Within r²SCAN+rVV10, rhombohedral Y2IrTe (#160) is found to have a bulk modulus of 79 GPa.

monoclinic GeNb2Te4 (#14) was studied in r²SCAN + spin-orbit coupling, where its valence spin splitting equals 0.00 meV, its valence spin splitting coefficient α equals 0.00 eV Å, its conduction spin splitting equals 0.00 meV and its conduction spin splitting coefficient α equals 0.00 eV Å.